Computed values

At the PBEsol level, IrAl5 in I4/mcm, No. 140 shows a 300 K lattice-scattering resistivity in the basal plane of 41.55 uOhm cm, a c-axis ρ_e-ph at room temperature of 43.31 uOhm cm, an electron-phonon coupling constant λ of 0.337 and a mean free path l_e of conduction electrons at room temperature of 6.941 nm.
According to PBEsol, ZrNi2P2 in I4/mmm, No. 139 has a 300 K lattice-scattering resistivity in the basal plane of 40.73 uOhm cm, a c-axis ρ_e-ph at room temperature of 41.24 uOhm cm, an electron-phonon coupling constant λ of 0.812 and a mean free path l_e of conduction electrons at room temperature of 4.721 nm.
According to r2SCAN, Ti4C2AsP in P-6m2 has a 300 K lattice-scattering resistivity in the basal plane of 51.61 uOhm cm, a c-axis ρ_e-ph at room temperature of 62.51 uOhm cm, an electron-phonon coupling constant λ of 0.740 and a mean free path l_e of conduction electrons at room temperature of 2.659 nm.
At the r2SCAN level, BaGa3Al4 in P4/mmm, No. 123 shows a 300 K lattice-scattering resistivity in the basal plane of 13.12 uOhm cm, a c-axis ρ_e-ph at room temperature of 61.65 uOhm cm, an electron-phonon coupling constant λ of 0.283 and a mean free path l_e of conduction electrons at room temperature of 14.50 nm.
According to r2SCAN, NiCuAl2 in P3m1, No. 156 has a 300 K lattice-scattering resistivity in the basal plane of 7.907 uOhm cm, a c-axis ρ_e-ph at room temperature of 6.733 uOhm cm, an electron-phonon coupling constant λ of 0.251 and a mean free path l_e of conduction electrons at room temperature of 14.97 nm.
According to r2SCAN, CaPt3Si in I4mm, No. 107 has a 300 K lattice-scattering resistivity in the basal plane of 18.11 uOhm cm, a c-axis ρ_e-ph at room temperature of 16.13 uOhm cm, an electron-phonon coupling constant λ of 0.154 and a mean free path l_e of conduction electrons at room temperature of 20.05 nm.
According to r2SCAN, CaRhSi3 in I4mm, No. 107 has a 300 K lattice-scattering resistivity in the basal plane of 36.63 uOhm cm, a c-axis ρ_e-ph at room temperature of 29.92 uOhm cm, an electron-phonon coupling constant λ of 0.631 and a mean free path l_e of conduction electrons at room temperature of 5.123 nm.
According to PBEsol, MoAlSi in P3212, No. 153 (lattice fixed to that of TaAlSi) has a 300 K lattice-scattering resistivity in the basal plane of 84.74 uOhm cm, a c-axis ρ_e-ph at room temperature of 37.07 uOhm cm, an electron-phonon coupling constant λ of 0.419 and a mean free path l_e of conduction electrons at room temperature of 3.637 nm.